DFT results

## TiFeSi [Pnma], j: 0.7, double counting: fixed, bands: pbesol, kelvin: 600
PBEsol+DMFT at 600 K with J = 0.7 eV and a fixed double counting, paramagnetic results
paramagnet's gap by DMFT: 0.0 eV
mass enhancement by DMFT: 1.90
electronic heat capacity coefficient γ by DMFT, per formula unit: 23.7 mJ/(mol K²)
paramagnet's largest lasting local moment along one axis by DMFT: 0.90 μB
largest instantaneous local moment along one axis by DMFT: 1.87 μB

## Ta2RhZn [P4mm]
DFT (r2SCAN) results
volume: 15.8 Å³/atom

## Ce2Co12P7 [P-6]
DFT (r2SCAN) results
density: 7.88 g/cm³
energy above competing phases: 2 meV/atom
cohesive energy: 4.91 eV/atom
states at Fermi level: 0.43 per eV per atom

## ScHfTi2CoPd11 [Amm2]
DFT (r2SCAN) results
volume: 15.1 Å³/atom

## La2FeTiPN3 [P4/nmm]
DFT (r2SCAN) results
lowest optical vibration at Γ: 62 cm⁻¹
highest vibration at Γ, without the longitudinal shift: 717 cm⁻¹

## YScHfSe5 [Fddd]
r²SCAN+rVV10 results
net moment: 0.00 μB/atom

## Cs8MoAs14O4 [C2], (1 0 -3)-oriented surface
r²SCAN+rVV10 results
surface energy: 0.16 J/m2

## ZrBe2C2 [P-3m1]
r²SCAN+rVV10 results
volume: 9.4 Å³/atom

## ZrB8 [P-3m1]
DFT (r2SCAN) results
volume: 8.8 Å³/atom

## Ca2NiCoN2 [P42/mnm], (0 0 1)-oriented surface
DFT (PBEsol) results
surface energy: 1.43 J/m2

## Hf3CdB4 [P-6m2]
DFT (r2SCAN) results
shear strain at the peak stress: 6 %
ideal shear strength of the (001) planes along a: 3.8 GPa

## TiVN2 [I41/amd], j: 0.3, double counting: fixed, bands: pbesol, kelvin: 600
PBEsol+DMFT at 600 K with J = 0.3 eV and a fixed double counting, paramagnetic results
paramagnet's gap by DMFT: 0.0 eV
mass enhancement by DMFT: 1.40
electronic heat capacity coefficient γ by DMFT, per formula unit: 9.2 mJ/(mol K²)
paramagnet's largest lasting local moment along one axis by DMFT: 0.37 μB
largest instantaneous local moment along one axis by DMFT: 1.66 μB